Simulation summary

aqueous cleavage of the Si-O bond of Si(OSi(OH)3)F2-OSi(OH)3 (a cluster model of SiO2) by acid hydrolysis with H3O⁺, 3 further explicit waters, etchant at 1 mol/L, associative path
functional: ωB97M-V/C-PCM//B3LYP-D4
remark: this method missed its lab check; probably too high, as the hydronium must stay beside the bond
Gibbs energy of activation at 25 °C taken as the largest increase from the reactants or any preceding minimum: 84.6 kJ mol⁻¹
per-bond log10 TST rate (rate in s⁻¹) for 1 M etchant at T = 25 °C: -2.0

bimolecular gas-phase exchange MoO2F2 + TiCl4 → MoO2ClF + TiCl3F
functional: PW6B95-D3(BJ)//ωB97X-D3(BJ)
remark: not checked against measurements
enthalpy change from reactants to products at 298 K: -23.4 kJ mol⁻¹

diamond cubic elemental silicon [No. 227], Se_Si-Se_Si pair, charge +1, spin 1/2, about D3d symmetry, nucleus: Si with 4 Si at 2.35 to 2.36 Å, 4.45 Å from the atom with the most spin, mean of 6 alike
functional: PBEsol on HSE06 geometries
remark: probably depends on the cell's size; sensitive to the k-mesh
net unpaired spin inside the atomic Voronoi polyhedron: 0.002 electrons

amorphous multicomponent oxide with In, Ga and Zn cations in a mole ratio of 1:4:1, Ga atom (neighbours O at 1.84, 1.86 and 1.89 Å; H at 1.59 Å; nearest metal Ga at 3.06 Å; 1.59 Å from the defect) at an O vacancy holding one H (charge -1; as H on metal; the missing O was bonded to 1 In and 3 Ga; nearest metals Ga at 1.8 Å, Ga at 2.0 Å, In at 2.5 Å, Ga at 2.5 Å and Ga at 3.1 Å)
functional: r²SCAN
remark: such values missed their lab check; a learned potential made the glass; metals trap two of the electrons, and in HSE06 such forms are almost never as stable as charge +1; the sign means little, as η is near 1
⁷¹Ga quadrupole coupling constant (C_Q): 8.9 MHz
quadrupole asymmetry parameter η: 0.96